Computed values

BeZnSi2As4 (I-4)
functional: r²SCAN
powder d: 43.2 pm/V
largest d with pump and harmonic polarised alike: 59.0 pm/V
Miller ratio: 0.054 pm/V

SnNbMoO6 (P4_2nm)
functional: r²SCAN+U
mean on site force constant (Sn): 400 N/m
mean on site force constant (Nb): 401 N/m
mean on site force constant (Mo): 356 N/m
mean on site force constant (O): 218 N/m

C16H20NiO10 (P-1)
functional: r²SCAN+rVV10
remark: has imaginary modes; without LO-TO splitting
top optical phonon: 3555 cm-1

SrTiF6·2H2O (P2_1/c)
functional: r²SCAN
remark: without LO-TO splitting
top optical phonon: 3776 cm-1

GaCrV3Se8 (R3m)
functional: r²SCAN
vibrational free energy (50 K): 32 meV/atom
vibrational free energy (100 K): 29 meV/atom
vibrational free energy (200 K): 11 meV/atom
vibrational free energy (298 K): -18 meV/atom
vibrational free energy (600 K): -149 meV/atom
vibrational free energy (1000 K): -382 meV/atom

ZnSeO3 (Pbca)
functional: r²SCAN
static permittivity: 9

MgBeSn2As4 (I-4)
functional: r²SCAN+rVV10 and r²SCAN
strongest Raman line: 176 cm-1
strongest Raman line percent of area: 28
strongest Raman line efficiency: 13000 ×10⁻⁹ per cm per sr
total Raman efficiency: 45000 ×10⁻⁹ per cm per sr
mean electronic permittivity: 10.96

Ba2SrCa3Te6 (C2/m), electrons
functional: HSE06 + SOC
Seebeck coefficient at 300 K (doping 1e+18 per cm³): -480 μV/K
Seebeck coefficient at 300 K (doping 1e+19 per cm³): -285 μV/K
Seebeck coefficient at 300 K (doping 1e+20 per cm³): -115 μV/K
Seebeck coefficient at 300 K (doping 1e+21 per cm³): -25 μV/K

Fe2O2(TeO3) (P2_1/c), temp. 600 K
functional: r²SCAN+U
frequency below which heat is carried in 100 nm grains (50%): 59 cm-1
frequency below which heat is carried in 100 nm grains (90%): 249 cm-1

gaudefroyite (Ca4Mn3O3(BO3)3(CO3))
functional: r²SCAN+U
calculated least direct gap: 1.95 eV

V7S8 (P-1)
functional: r²SCAN
vibrational free energy (50 K): 45 meV/atom
vibrational free energy (100 K): 44 meV/atom
vibrational free energy (200 K): 33 meV/atom
vibrational free energy (298 K): 12 meV/atom
vibrational free energy (600 K): -91 meV/atom
vibrational free energy (1000 K): -287 meV/atom

monoclinic Cu2SiS3, n-type conduction
functional: r²SCAN + SOC
remark: The undoped crystal's own electrons and holes change the coefficient by 10 μV/K or more up to 10¹⁸ per cm³ at 900 K, and the second set's often at heavier doping and lower temperature too. Those values hang on the gap, and on giving electrons and holes the same relaxation time. r2SCAN usually makes a gap too narrow. HSE06 gives these bands a gap of 1.75 eV
highest power factor over relaxation time (300 K): 14 ×10¹⁰ W/(m K² s)
highest power factor over relaxation time (600 K): 32 ×10¹⁰ W/(m K² s)
highest power factor over relaxation time (900 K): 46 ×10¹⁰ W/(m K² s)